Computed values

TiRh3 on 4H-SiC(000-1) by r2SCAN with HSE06 band edges (remark: this method failed its lab check) => φBn 1.83 eV, φBp 1.31 eV
interface between Hf2Pd and AlGaAs2 (001) by r2SCAN with HSE06 band edges (remark: this method failed its lab check) => φBn 0.82 eV, φBp 0.92 eV
tetragonal TaP (101)/cubic La2O3 (110) by r2SCAN+rVV10 with HSE06 band edges (remark: this method failed a lab check: a barrier's change between two metals on one substrate) => φBn 1.94 eV, φBp 2.97 eV
Im-3m Li(100) on P42/mnm MgF2(100) by r2SCAN+rVV10 with HSE06 band edges (remark: this method failed a lab check: a barrier's change between two metals on one substrate) => φBn 1.26 eV, φBp 8.37 eV
interface between VPt2 and InP (110) by r2SCAN with HSE06 band edges (remark: this method failed its lab check) => φBn 0.40 eV, φBp 0.94 eV
interface between Rh2Sb and GaN (000-1) by r2SCAN with HSE06 band edges (remark: this method failed its lab check) => φBn 0.54 eV, φBp 2.61 eV
monoclinic TaAs2 (100)/rhombohedral Sr2NI (0001) by r2SCAN+rVV10 with HSE06 band edges (remark: this method failed a lab check: a barrier's change between two metals on one substrate) => φBn 0.89 eV, φBp 1.91 eV
interface between Nb3Rh and AlGaAs2 (110) by r2SCAN with HSE06 band edges (remark: this method failed its lab check) => φBn 0.63 eV, φBp 1.10 eV
interface between ScSi and AlGaSb2 (110) by r2SCAN with HSE06 band edges (remark: this method failed a lab check: a barrier's change between two contacts on one III–V crystal; this method failed a lab check: a barrier's change between two nitrides or other such compounds on Si or Ge) => φBn 0.19 eV, φBp 0.66 eV
Fm-3m CoSi2(111) on P-3c1 Mg4Ta2O9(0001) by r2SCAN+rVV10 with HSE06 band edges (remark: this method failed a lab check: a barrier's change between two metals on one substrate) => φBn 3.81 eV, φBp 2.08 eV
Zr2Si on 3C-SiC(001) by r2SCAN with HSE06 band edges (remark: this method failed its lab check) => φBn 0.54 eV, φBp 1.68 eV
interface between CuS and 3C-SiC (100) by r2SCAN with HSE06 band edges (remark: this method failed its lab check) => φBn -0.16 eV, φBp 2.38 eV
interface between Ni2P and 6H-SiC (000-1) by r2SCAN with HSE06 band edges (remark: this method failed its lab check) => φBn 1.48 eV, φBp 1.43 eV
Ni2Si on O-terminated diamond(111) by r2SCAN with HSE06 band edges (remark: this method failed its lab check) => φBn 2.77 eV, φBp 2.52 eV
orthorhombic Pt2Ge3 (100)/hexagonal MoTe2 (0001) by r2SCAN+rVV10 with HSE06 band edges (remark: this method failed a lab check: a barrier's change between two metals on one substrate) => φBn 0.62 eV, φBp 0.59 eV
Re (0001)/olivine-structured Mg2SiO4 (100) interface by r2SCAN+rVV10 with HSE06 band edges => φBn 3.12 eV
interface between VCoSi and CdSe (0001) by r2SCAN with HSE06 band edges (remark: this method failed its lab check) => φBn -0.43 eV, φBp 1.84 eV
film of a-Ti0.5Y0.5O1.07N0.46 on Ge by r2SCAN with hybrid band edges (remark: a learned potential made the glass; this method failed its lab check) => conduction-edge offset (barrier for electrons) 1.512 eV, valence-edge offset (barrier for holes) 1.881 eV
I41/amd Sn(100) on F-43m CdTe(110) by r2SCAN+rVV10 with HSE06 band edges (remark: this method failed a lab check: a barrier's change between two metals on one substrate) => φBn 0.39 eV, φBp 0.90 eV; vs experimental value: the interface of Sn with CdTe: conduction band offset = 0.26 eV (in size, (111) face, alpha-Sn on CdTe(111), photoemission), valence band offset = 1 eV (Sn's edge is the higher, Sn is the alpha phase)
Sc (0001)/rhombohedral trifluoride-structured AlF3 (11−20) interface by r2SCAN+rVV10 with HSE06 band edges (remark: the interface didn't stay intact) => φBn 2.80 eV
film of a-B0.6Al0.4O1.5 on GaN by r2SCAN with hybrid band edges (remark: a learned potential made the glass; this method failed a lab check: barrier for electrons) => conduction-edge offset (barrier for electrons) 4.18 eV
P63/mmc Lu(0001) on Pnma SrY2O4(100) by r2SCAN+rVV10 with HSE06 band edges (remark: this method failed a lab check: a barrier's change between two metals on one substrate) => φBn 1.05 eV, φBp 4.25 eV
monolayer SnO on VTe2 by r2SCAN+rVV10 with HSE06 band edges (remark: this method failed a lab check: a barrier's change between two contacts, against spectra) => φBn 2.51 eV, φBp 1.478 eV
single-layer TiS3 contacted by Re (0001) by r2SCAN+rVV10 with HSE06 band edges (remark: the sheet didn't stay whole; this method failed a lab check: a barrier's change between two contacts, against spectra) => φBn 0.054 eV, φBp 1.062 eV
Rh (111)/bixbyite-structured Sc2O3 (110) interface by r2SCAN+rVV10 with HSE06 band edges => φBn 2.51 eV
interface between Ag3Sn and c-BN (110) by r2SCAN with HSE06 band edges (remark: this method failed its lab check) => φBn 1.83 eV, φBp 3.95 eV
amorphous Ti1O1.71N0.19 on SiGe3 by r2SCAN with hybrid band edges (remark: a learned potential made the glass; this method failed its lab check) => conduction-edge offset (barrier for electrons) 0.588 eV, valence-edge offset (barrier for holes) 2.506 eV
NiZn on β-Ga2O3(001) by r2SCAN with HSE06 band edges (remark: this method failed its lab check) => φBn 1.14 eV, φBp 3.05 eV
Pt (111)/rock salt-structured SrO (001) interface by r2SCAN+rVV10 with HSE06 band edges => φBn 3.19 eV
Ca on AlAs(110) by r2SCAN with HSE06 band edges (remark: this method failed a lab check: a barrier's change between two contacts on one III–V crystal; this method failed a lab check: a barrier's change between two nitrides or other such compounds on Si or Ge) => φBn 0.47 eV, φBp 1.52 eV
film of a-Nb0.8Tb0.2O2.3 on GaN by r2SCAN with hybrid band edges (remark: a learned potential made the glass; this method failed a lab check: barrier for electrons; 4f levels left out) => conduction-edge offset (barrier for electrons) 0.795 eV
cubic CoAl (110)/tetragonal Ga2AsP (100) [zincblende (110)] by r2SCAN+rVV10 with HSE06 band edges (remark: this method failed a lab check: a barrier's change between two metals on one substrate) => φBn 0.60 eV, φBp 1.16 eV